First-principles data

Within r2SCAN, AlCo2 (P6_3/mmc) (at the lattice parameters of Pd2Al) is found to have a mean distance to the nearest neighbour of 2.561 Å and a mean distance from the Co site to its first shell of neighbours of 2.769 Å. Al2Fe2PdRhZr2 (P-4m2) (at the lattice parameters of Ti2Fe2RhPdAl2) was studied in PBEsol, where its mean distance to the nearest neighbour equals 2.572 Å and its mean distance from the Zr site to its 8 nearest neighbours equals 2.575 Å. Se2V5 (I4/mmm) (shear strain of +3% between the [100] and [001] directions) was studied in r2SCAN+D3(BJ), where its mean distance to the nearest neighbour equals 2.529 Å, its shortest distance from Se to its first shell of neighbours equals 2.493 Å and its longest distance from Se to its first shell of neighbours equals 2.628 Å. Within r2SCAN, Pd4CuIn5 (P3m1) (+2% biaxial strain in the (0001) plane, other dimensions held) is found to have a mean distance to the nearest neighbour of 2.737 Å, a shortest distance from In to its first shell of neighbours of 2.728 Å and a longest distance from In to its first shell of neighbours of 2.801 Å. CoF6Rb2 (Fm-3m) (at the lattice parameters of Cs2CoF6) was studied in r2SCAN, where its mean distance to the nearest neighbour equals 2.149 Å and its mean distance from the Rb site to its 12 nearest neighbours equals 3.171 Å. HgLiRbTe2 (I-4m2) (at the lattice parameters of CsLiHgTe2) was studied in PBEsol, where its mean distance to the nearest neighbour equals 3.077 Å and its mean distance from the Rb site to its 8 nearest neighbours equals 3.886 Å. As4Ga8NSb3 (R3m) (at the lattice parameters of In8NAs4Sb3) was studied in r2SCAN, where its mean distance to the nearest neighbour equals 2.555 Å and its mean distance from the Ga site to its first shell of neighbours equals 2.657 Å. Within PBEsol, AlMnPb (P4/nmm) (at the lattice parameters of MnAlGe) is found to have a mean distance to the nearest neighbour of 2.449 Å and a mean distance from the Pb site to its 9 nearest neighbours of 2.693 Å. Within r2SCAN, Mg4Hf4Cu3AgAu4 (P-43m) (on the lattice of Mg4Hf4Cu3AgZn4) is found to have a mean distance to the nearest neighbour of 2.763 Å and a mean distance from the Au site to its 8 nearest neighbours of 2.786 Å. Within r2SCAN, Cd4Cs2KP4Rb (C2/m) (biaxially strained by +2% in the (010) plane, cell otherwise fixed) is found to have a mean distance to the nearest neighbour of 2.971 Å, a shortest distance from Cd to its first shell of neighbours of 2.573 Å and a longest distance from Cd to its first shell of neighbours of 2.598 Å. Within r2SCAN, IrMo3PtRu (Amm2) (under uniaxial strain of +2.4% in the [001] direction, other dimensions fixed) is found to have a mean distance to the nearest neighbour of 2.743 Å, a shortest distance from Pt to its first shell of neighbours of 2.760 Å and a longest distance from Pt to its first shell of neighbours of 2.907 Å. Au2GdMg (Fm-3m) (at the lattice parameters of GdAu2Li) was studied in PBEsol, where its mean distance to the nearest neighbour equals 2.952 Å and its mean distance from the Mg site to its 8 nearest neighbours equals 2.952 Å.